DFT results

With r2SCANh, we obtain for La3CoO7 (space group #63) a calculated band gap of 0.5 eV.
With r2SCAN+rVV10, we obtain for the (001) face of Pd2Te (space group #62) a work function of 4.7 eV.
With r2SCAN+rVV10, we obtain for a neutral vacant Br site in CsAsBr4 (space group #12) a change of the net moment by a vacancy of 1 μB.
With r2SCAN, we obtain for HgZnGeS4 (space group #82) a volume of 22 Å³/atom.